DFT results

compound	space group	functional	remark	computed E_g [eV]
TlLu₇Ge₄O₂₀	P1	HSE06	-	3.86
GeB₂O₄	Ama2	HSE06	-	5.53
La2Zn2O5	Pnma	HSE06	-	3.40
LiBeSnPN₄	Pc	r²SCAN	-	2.67
CaBe₂Al₂N₄	P4/m	HSE06	-	4.08
Bi₃AsTe₆	R3m	HSE06+D3	-	0.45
TlIn₇P₈S₃₂	I4̄	DD-r2SCANH with spin-orbit coupling	-	3.25
TlBa6Lu2Ta3O18	P-3	HSE06	-	4.87
LiMgCd₂BeInS₆	P2/m	r2SCAN+rVV10	-	2.26
KBa3CaB3N6	R-3m	HSE06	-	3.54
SrLa₂IrO₆	P2₁/c	r²SCAN	-	0.36
PbMg₄Zn₁₄Sn₃Te₂O₃₂	C2	HSE06	-	2.82
MgCuAl₂GeAs₃S₂	C222	HSE06	-	1.37
CsLa₃SnTe₃	P2₁/m	HSE06	-	0.15
Sr₂₃BeZr₄O₃₂	Cm	PBE0	-	5.94
V₂Mo₂O₁₁	C2	HSE06	-	2.47
TmCuO₂	P6₃/mmc	HSE06	4f levels left out	4.00
ThGe	P6₃/mmc	HSE06	-	0.00
Gd₂ZrO₅	Cmcm	HSE06	-	5.49
InSb₃Te₆	P2₁/m	HSE06+D3	-	0.30
ordered Mg₀.₂₅Cd₀.₅Zn₀.₂₅GeN₂	Pc	HSE06+D3	-	3.09
Ba2SrMgSi2O8	P-3m1	DD-RSH-CAM with spin-orbit coupling	-	8.19
antiperovskite Ca₃AuN	-	PBEsol	-	0.00
TbWN₃	Iba2	HSE06	4f levels left out	2.19